First-principles data

Task: estimate the r2SCAN result for polar orthorhombic (Pca21) Hf₀.₅Zr₀.₅O₂ with Pr on 18.8% of the cation sites and compensating vacancies on 4.69% of the O sites (fully relaxed Hf₁₃Zr₁₃Pr₆O₆₁ supercell, one special quasi-random structure) (remark: not checked against measurements; the polar phase is strongly distorted).
Answer: mean optical permittivity 4.72